Computed values

Zn<sub>2</sub>SrSb<sub>2</sub> [P-3m1], (11-20) surface, 6.7 Å thin film
functional: DFT-r2SCAN
conduction band minimum below the vacuum level: 3.21 eV

SnMgCS [R3m], (11-20) surface, 3.8 Å thin film
functional: DFT-PBEsol
conduction band minimum below the vacuum level: 4.40 eV